Simulation summary

Calculations on gaseous HfOBr (name: bromooxohafnium) with CCSD(T)//ωB97X-D3(BJ) (remark: not checked against measurements) yield a vertical ionisation energy (VIE) of 7.62 eV, an adiabatic ionization potential of 7.56 eV, an EA (vertical) of 2.06 eV, an adiabatic electron affinity (EA_a) of 2.16 eV and a negative-ion vertical detachment energy of 2.22 eV. Calculations on the reaction H2(g) → H* + H* (dissociative adsorption) at the two atoms of one dimer (bare As and bare As) on clean GaAs(001) with the c(4×4)β reconstruction (middle dimer in its block, cell area 1.28 nm²) with HSE06-D3(BJ)//r2SCAN+rVV10 (remark: not checked against measurements) yield a binding energy before reaction (negative if bound) of -0.06 eV. Calculations on HfCl4 adsorbed on a-Si$_3$N$_4$ with 4.3 F/nm² and 4.3 NH/nm² (cell footprint 1.16 nm², gas pressure set to 10 Pa) with transition-state theory on HSE06-D3(BJ)//r2SCAN+rVV10 (remark: not checked against measurements; one patch of a glass that a learned potential made; the slab has a lower form) yield a log10 of the equilibrium site occupancy (fraction of sites) by the intact molecule at 250 °C, neglecting reactions of -2.6. With r2SCAN+rVV10, we obtain for a P4mm PbZr$_{0.5}$Ti$_{0.5}$O$_3$(001) slab between two IrO$_2$-terminated SrIrO$_3$(001) electrodes held at the same potential (17 cation planes thick, ending in PbO, ordered alloy, cubic perovskite SrIrO3 strained to fit the film, abrupt single-domain model, at the interface that the polarization points toward) (remark: not checked against measurements) an areal density of Pb(film)–Ir(electrode) contacts of 25.2 per nm², a d$_{min}$(Pb_film–Ir_electrode) of 3.31 Å, an interatomic distance averaged over Pb(film)···Ir(electrode) contacts of 3.31 Å, an areal density of Pb(film)–Sr(electrode) contacts of 6.3 per nm², a d$_{min}$(Pb_film–Sr_electrode) of 3.88 Å and an interatomic distance averaged over Pb(film)···Sr(electrode) contacts of 3.88 Å. Calculations on an O-for-N substitution adjacent to a F interstitial defect ($\mathrm{O_{N}}$–$\mathrm{F_{i}}$) in alpha-gallium nitride (charge +1, spin 1/2, about C1 symmetry, nucleus: N with 3 Ga at 1.89 to 1.95 Å, with the most spin) with DD-PBE0 on HSE06 geometries (remark: this charge is never the stable one) yield an a$_{iso}$(¹⁴N) of 29.7 MHz, a dipolar hyperfine coupling T of ¹⁴N (A∥ = A$_{iso}$ + 2T) of 38.6 MHz, a ¹⁴N quadrupole coupling constant e²qQ/h of 4.01 MHz and a Voronoi spin population of the atom of 0.798 electrons. With B2GP-PLYP-D3(BJ)//ωB97X-D3(BJ), we obtain for the gas-phase dissociation Ir(EtCp)(CO) → Ir(CO) + EtCp (remark: not checked against measurements; a ground state's spin is unsure) an energy required to break the bond at T = 0 K of 3.32 eV. With LDA, we obtain for N/F co-substituted rutile TiO$_2$ (1 N and 1 F per 8 f.u., each replacing one O) (lowest-energy configuration found, relaxed at zero stress, space group Cm, ideal rutile axes a ≤ b, single domain, clamped, 0 K) (remark: the same calculation in r2SCAN+rVV10 missed its lab check; undoped rutile TiO2 comes out much too soft) an ε$_r$ along c between E = −1 and +1 MV/cm of 133, an induced polarization P$_{ind}$ at E = 1 MV/cm (along c, stiffer polarity) of 11.67 μC cm⁻², a dielectric energy density at 1 MV/cm along the stiffer of the ±c directions of 5.58 J/cm³, a field-induced polarization at 1 MV/cm along c (softer field polarity) of 11.79 μC cm⁻² and an ESD at 1 MV/cm (along c, softer polarity) of 5.67 J/cm³. Calculations on the ligand transfer F* + Al(CH3)3 → CH3* + AlF(CH3)2, which hands CH3 to a top Ga atom (originally bonded to 5 F) on fivefold-coordinated site on GaF$_3$(01$\bar{1}$2) (simulation cell with a 2.01 nm² cross-section parallel to the surface) with r2SCAN+rVV10 (remark: not checked against measurements) yield an energy change of reaction, separated reactants to products after desorption of -0.55 eV, an energy of the adsorbed product state with respect to the separated reactants of -2.56 eV and an energy to desorb the gaseous product of 2.01 eV. Calculations on O_i in a-In-Ga-Zn-O (In:Ga:Zn = 2:1:3) (at a site where it rests at charge 0 as a peroxide ion, with O bonded to Zn at 1.90 Å, Zn at 2.05 Å, and O bonded to Zn at 2.08 Å, Zn at 2.12 Å, In at 2.14 Å) with DD-PBE0 (remark: a learned potential made the glass; not checked against measurements, and a related check on crystals missed; a single hole may be bound too weakly; one site in one model) yield a (-/0) acceptor level below the conduction band of 1.17 eV, a (2-/-) double acceptor level below the conduction band of 1.48 eV, a (-/0) acceptor level above the valence band of 1.89 eV and a (2-/-) double acceptor level above the valence band of 1.58 eV. With HSE06 + Boltzmann transport with a constant mean free path, we obtain for LiRhSn$_4$ (I4/mcm, no. 140) (DFT-r2SCAN optimised crystal structure) (remark: not checked against measurements) an orbital MR (B ⊥ I, Bλ = 100 T nm, three-axis average) of 5.0 %, an orbital MR (B ⊥ I, Bλ = 1000 T nm, three-axis average) of 130 %, an orbital Δρ$_∥$/ρ$_0$ averaged over three axes at Bℓ = 100 T·nm of 2.7 % and an orbital Δρ$_∥$/ρ$_0$ averaged over three axes at Bℓ = 1000 T·nm of 30 %. Calculations on the gas-phase abstraction Ru(PhEt)(chd) + CH3 → Ru(cyclo[CH2CHCHCHCHCH])(PhEt) + CH4 (PhEt: ethylbenzene, chd: 1,3-cyclohexadiene) with ωB97M-V//ωB97X-D3(BJ) (remark: this method missed its lab check on activation energies) yield an enthalpy barrier at 298 K with respect to the free reactants on the doublet potential energy surface of 31.9 kJ mol⁻¹. Calculations on an In atom (bonded to 5 O and 1 H; to 6 O without the defect; 2.16 Å from the defect) at an O vacancy holding one H (charge +1; as H on metal; the missing O was bonded to 2 In, 1 Ga and 1 Zn; nearest metals Zn at 1.9 Å, In at 2.2 Å, Ga at 2.4 Å, In at 2.6 Å and Zn at 3.1 Å) in amorphous In-Ga-Zn oxide (In:Ga:Zn = 2:1:2) with r2SCAN (remark: such values missed their lab check, which had only other elements; a learned potential made the glass) yield a ¹¹⁵In quadrupolar coupling constant C_Q of 217 MHz and a quadrupolar asymmetry of 0.73. Calculations on an interstitial N2 molecule in amorphous In-Zn oxide (In:Zn = 1:3) (at a site beside a void where it rests at charge 0 as an N2 molecule, with N bonded to no metal, and N bonded to no metal, Fermi level at the conduction band minimum, against N2 gas) with DD-PBE0 (remark: a learned potential made the glass; not checked against measurements; without dispersion; one site in one model) yield a defect formation energy, q = 0 of 1.70 eV. With PBE0-D3(BJ)//ωB97X-D3(BJ), we obtain for the reaction CF$_3$SH(g) → CF$_2$SH(g) + F(g) (parent molecule: trifluoromethanethiol) (remark: not checked against measurements) an energy required to break the bond at T = 0 K of 5.01 eV. Calculations on Al$_3$Ni (Pnma, no. 62) with RPBE + Boltzmann transport (remark: the same calculation in r2SCAN missed its lab check) yield an a-axis phonon-limited resistivity at 295 K of 15.2 μΩ cm, a b-axis phonon-limited resistivity at 295 K of 11.8 μΩ cm, a c-axis phonon-limited resistivity at 295 K of 14.9 μΩ cm and a phonon-limited electrical resistivity at 295 K, averaged over directions of 13.8 μΩ cm. With rev-vdW-DF2, we obtain for SiMe3(OH) adsorbed on bare Rh(111) (molecular adsorption, coverage 1.01 nm⁻²) a shortest bond from adsorbate O to surface Rh of 2.23 Å. With harmonic transition-state theory on optB88-vdW//rev-vdW-DF2, we obtain for Mo(OH)Cl* decomposition to Mo(OH)* + Cl* over Mo/N-terminated β-Mo$_2$N(001) (remark: the same calculation in rev-vdW-DF2 missed its lab check on barriers) a log10 k$_{fwd}$ (s⁻¹) at 200 °C of 5.5, a log10 k$_{fwd}$ (s⁻¹) at 300 °C of 7.0, a log10 k$_{fwd}$ (s⁻¹) at 400 °C of 8.1 and a log10 of the reverse rate constant in s⁻¹ at 300 °C, per site at unit coverages of 9.3. With ωB97M-V/SMD//B3LYP-D4 with no outer waters, we obtain for the aqueous conversion of [Co(C6H4O2)2]²⁻ (distorted tetrahedral, quartet, ligand bound by 4 phenolic O) to [Co(C6H4O2)2(H2O)]²⁻ (trigonal bipyramidal, quartet, ligand bound by 4 phenolic O) (balanced by liquid water; ligand, in any protonation state: catecholate) (remark: not checked against measurements) a ΔG°(25 °C) of 19.2 kJ mol⁻¹. With r2SCAN+rVV10//rev-vdW-DF2, we obtain for Ru(c-C(CH$_2$CH$_2$)CHCHCHCH)* → Ru* + c-C(CH$_2$CH$_2$)CHCHCHCH* on Ru(10$\bar{1}$1) (remark: the same calculation in rev-vdW-DF2 missed its lab check; DFT didn't follow the whole path) a forward activation barrier from the adsorbed reactant of 1.47 eV. With r2SCAN ΔSCF on r2SCAN+rVV10 geometries, we obtain for an O atom (in O3Ru; bonded to Ru, and to Si of the surface) of reacted RuO4 (split into O2Ru (on Si) and 2 × O (on Si)) on Si(100)-(2×1):H with H–Si–Si–H dimers (surface coverage 0.85 nm⁻²) (remark: not checked against measurements; other products may be lower) an O 1s binding energy shift relative to O bonded to Ru in gas-phase RuO$_4$ of -4.84 eV, an initial-state part of BE(O 1s) − BE(1s of Ru-bonded O in RuO$_4$ gas) of -2.98 eV and an electronic relaxation part of the oxygen 1s XPS shift, referenced to O attached to Ru in RuO$_4$ vapour of -1.86 eV. With r2SCAN+rVV10//rev-vdW-DF2, we obtain for the reaction MoCp(NO)* → Mo(NO)* + (Cp)* on Mo(110) (remark: the same calculation in rev-vdW-DF2 missed its lab check; the path may rise further; only an estimate, as no saddle converged) a forward activation barrier from the adsorbed reactant of 1.08 eV. Calculations on an O atom (bonded to 4 In; 3.26 Å from the defect) at an O vacancy (charge 0; the missing O was bonded to 4 In; nearest metals In at 2.0 Å, In at 2.1 Å, In at 2.5 Å, In at 2.5 Å and Ga at 3.5 Å) in a-InGaZnO$_4$ (low density, 5.53 g/cc) with r2SCAN (remark: not checked against measurements; a learned potential made the glass; with the core hole its sign may differ) yield an initial-state chemical shift of the O 1s binding energy from its mean in the defect-free film of -0.46 eV and an initial-state O 1s core-level shift (CLS) from the same atom's binding energy in the pristine structure of -0.41 eV. With ωB97M-V/SMD//B3LYP-D4 with 12 explicit outer waters, we obtain for the reaction [Sr(H$_2$O)$_9$]²⁺ + NO$_3$⁻ ⇌ [Sr(NO$_3$)(H$_2$O)$_8$]⁺ + H$_2$O in aqueous solution (ligand, in any protonation state: nitrate) (remark: this method missed its lab check; the method's mean absolute error on like measurements is 1.8 log units) a binding constant expressed as log10 K at 25 °C of 0.8 and a Δ$_r$G° at 25 °C of -4.5 kJ mol⁻¹. Calculations on a two-layer H-MoTe$_2$ slab in parallel orientation shearing from AbA-BcB to AbA-CaC stacking order (under -2% biaxial strain, stacking listed bottom to top, anions in uppercase) with r2SCAN+rVV10 (remark: not checked against measurements) yield an a (fixed at the monolayer value for the given strain) of 3.465 Å, an electrostatic potential step change (top − bottom, in vacuum) of 83.7 mV, a switchable 2D polarization (half the absolute change in out-of-plane dipole moment per unit area) of 0.371 pC/m, an interlayer binding energy E$_b$ of 21.49 meV/Å^2, an interlayer slip barrier of 16.48 meV per unit cell and a sliding energy barrier per unit area of 1.585 meV/Å^2.